Calculated properties

## SnSi5 (P3m1)
GGA-PBE results
lattice constant a: 4.002 Å
lattice constant c: 9.848 Å
density: 3.151 g/cm³
mean distance to the nearest neighbour: 2.401 Å
shortest distance between two atoms other than H: 2.354 Å

## hexagonal GaP, (10-10) facet, d_slab = 10.0 Å
GGA-PBE results
remark: doubtful: it includes the strain energy of another functional's geometry
surface energy: 0.63 J/m2
observed: GaP (F-43m): surface energy 0.94 J/m² ((110) face, fracture energy, fracture experiments)

## HfTiO4 (P21/m), (010) surface, 7.7 Å film
r²SCAN results
remark: doubtful: it includes the strain energy of another functional's geometry
surface energy: 0.62 J/m2

## ordered Hg0.5Zn0.5Se0.5S0.5 (P3m1)
PET-OMAD-S (machine-learned potential) results
volume: 23.7 Å³/atom

## Pb3SSe2 (Immm), neutral V_Se, calculated in a cell of 30 atoms
GGA-PBE results
mean outward shift of the defect site's first shell of neighbours: -0.073 Å
largest shift of a host atom: 0.116 Å

## O5Ta2 (Cmmm), (0 1 0) facet, d_slab = 19.4 Å
r²SCAN results
ionization energy: 5.84 eV

## ordered Ga0.2Al0.8As (Imm2)
MACE-MPA-0 (machine-learned potential) results
volume: 23.4 Å³/atom

## CoIn2Na3O6 (C2/m), (0 1 0) facet, d_slab = 4.7 Å
MACE-MPA-0 (machine-learned potential) results
surface energy: 1.27 J/m2

## HgIn (R-3m), (11-20) facet, d_slab = 11.1 Å
PBE+D4 results
remark: doubtful: it includes the strain energy of another functional's geometry
surface energy: 0.52 J/m2

## As2Bi3GaIn4 (I-4m2), (1 0 0) facet, d_slab = 4.6 Å
GGA-PBE results
surface energy: 0.24 J/m2

## Ga2InO6Sc (P-3m1), (10-10) facet, d_slab = 11.5 Å
GGA-PBE results
theoretical band gap: 1.90 eV

## MoNbSe4 (P-6m2), Sb_Se (next to 3 Nb), 1 in every 16 substituted
PET-OMat-S (machine-learned potential) results
remark: doubtful: it includes the strain energy of another functional's geometry
substitution energy: 1.90 eV

## ordered ScTa0.5Nb0.5O4 (P2), Cd_Sc (site 1 of 2), 1 in every 4 substituted
GGA-PBEsol results
net spin moment of the cell: 0.999 μB
largest spin moment on one atom: 0.155 μB

## Y2ScAlN4 (R-3m), neutral Al-on-Sc antisite, 32-atom cell
LDA results
mean outward shift of the defect site's first shell of neighbours: -0.043 Å
largest shift of a host atom: 0.044 Å

## BAlN2 (P3m1), (11-20) surface, 8.6 Å film
MS2 results
electron affinity: 2.27 eV

## Co3PdSi4 (R3), Ga_Si (next to 6 Co, 1 Pd and 6 Si), 25% Ga doping
GGA-PBE results
remark: doubtful: the average over energy may be far from the value at the Fermi level itself, and can even change the other way
density of states within about 0.4 eV of the Fermi level: 0.392 states/eV per atom

## MgNi4O5 (R-3m), neutral V_O (site 2 of 3), calculated in a cell of 40 atoms
GGA-PBEsol results
density of states within about 0.4 eV of the Fermi level: 0.689 states/eV per atom
spin polarisation near the Fermi level: -28.27 %
net spin moment of the cell: 22.16 μB
largest spin moment on one atom: 1.403 μB

## ZnGeN2 (P3m1), Fe substituting for Ge, 1 in 9
LDA results
remark: doubtful: it includes the strain energy of another functional's geometry
substitution energy: 0.96 eV

## ordered ZnSn0.5Ge0.5O3 (R3), Ga_Ge, 1 in every 4 substituted
GGA-PBE results
lattice constant a: 5.224 Å
lattice constant c: 13.86 Å
mean distance from the doped site to its 6 nearest neighbours: 2.020 Å
change in volume per atom: 0.718 %

## O2Si (P1), Ag_Si (site 4 of 4), 1 in every 8 substituted
GGA-PBE results
net spin moment of the cell: 1 μB
largest spin moment on one atom: 0.305 μB

## MoP (P-6m2), (11-20) surface, 8.1 Å film
optB88-vdW results
density of states within about 0.2 eV of the Fermi level: 0.971 states/eV per atom

## ZrCuSiAs (P4/nmm), (100) surface, 3.6 Å film
GGA-PBEsol results
density of states within about 0.2 eV of the Fermi level: 0.656 states/eV per atom

## orthorhombic PtSi, (1 0 0) facet, d_slab = 5.6 Å
GGA-PBEsol results
density of states within about 0.2 eV of the Fermi level: 0.551 states/eV per atom

## ordered Ta0.5Nb0.5 (Cmmm)
GGA-PBEsol results
energy of formation: 0.00 eV/atom

## WMo2 (P-3m1), (0001) surface, 13.6 Å film
GGA-PBEsol results
density of states within about 0.2 eV of the Fermi level: 0.778 states/eV per atom

## AuPd (R-3m), (10-10) facet, d_slab = 4.1 Å
GGA-PBEsol results
surface energy: 1.60 J/m2

## NbSe2, neutral Se vacancy in a sheet, 36-atom cell
GGA-PBEsol results
height between the outermost atoms: 3.415 Å
mean outward shift of the defect site's first shell of neighbours: 0.261 Å
largest shift of a host atom: 0.572 Å

## ordered Na0.5Li0.5NbO3 (R3), neutral V_Li, calculated in a cell of 40 atoms
GGA-PBEsol results
mean outward shift of the defect site's first shell of neighbours: 0.115 Å
largest shift of a host atom: 0.153 Å

## Ge2Sn (P3m1)
r²SCAN results
density of states within about 0.4 eV of the Fermi level: 0.056 states/eV per atom

## ordered SrHf0.5Zr0.5O3 (I4/m)
HSEsol results
theoretical widest gap near the Fermi level: 5.292 eV
theoretical gap between filled and empty levels: 5.292 eV

## Li3NbS4 (P-43m), As substituting for S, 12.5% As
rSCAN results
theoretical widest gap near the Fermi level: 1.910 eV
theoretical gap between filled and empty levels: 0.000 eV

## Ni2B (I4/mcm), P substituting for B, 1 in 8
optB86b-vdW results
remark: doubtful: it includes the strain energy of another functional's geometry
substitution energy: -0.05 eV